{"formula": "intermetallic Pd4CuIn", "sg": "No. 156", "case": "fixed Ag4CuIn cell", "xc": "HSEsol", "density of states within about 0.2 eV of the Fermi energy [states/eV per atom]": 0.510, "electron spin polarization in an energy window around E_F [%]": -36.13, "maximum local spin moment [μ_B]": 0.461}
{"formula": "H4 Hf2 S1 Se3", "sg": "No. 8", "xc": "r²SCAN+D3(BJ)-ATM", "ΔH_f [eV per atom]": -0.96}